- BaPd2Si [P63/mmc, no. 194], constrained to the BaCu2Si lattice: PBEsol calculated band gap 0.00 eV